Crystal & System & Functional & Remark & Ti 2p3/2 binding energy shift relative to the substrate peak [eV] & Initial-state component of the Ti 2p3/2 binding energy shift with respect to the substrate line [eV] & Ti 2p3/2 final-state shift vs. the substrate line [eV] \\
\hline
hydroxylated anatase TiO2(001), with 4.7 terminal OH per nm² & Ti atom (in I3Ti; bonded to 3 I, and to 2 O of the surface) of the adsorbed product of the step O-H* + TiI4 → O-TiI3* + HI, coverage 0.78 per nm² & r2SCAN ΔSCF on r2SCAN+rVV10 geometries & its lab check passed, but had no case like this; the real surface's full reconstruction is left out; the product may have lower forms; less sure for a transition metal in a compound & -1.15 & -0.81 & -0.34 \\
clean (001) face of TiSi2 in the C54 structure & surface Ti atom (bonded to H and 8 Si, and to Si of the adsorbate; 0.1 Å above the adsorbate-free surface's top heavy atom) beside intact adsorbed SiH3(NiPr2), coverage = 0.64/nm2 & r2SCAN ΔSCF on r2SCAN+rVV10 geometries & its lab check passed, but had no case like this; the thin slab distorts; the surface is metastable, as it has a lower form; a bond of the surface opens & 0.51 & 0.75 & -0.24 \\